When CrCaP [P4/nmm, #129] is calculated with r2SCAN+rVV10, the mean atomic volume is 19.0 A^3/atom.

We ran r2SCAN on Ba3MgPa2O9 [P-3m1] and found that its mean atomic volume is 16.0 A^3/atom.

We ran r2SCAN on AlKS2 [P212121, #19] and found that its mean atomic volume is 25.1 A^3/atom.

When GdSI [Pmmn, #59] is calculated with PBE, the mean atomic volume is 39.9 A^3/atom.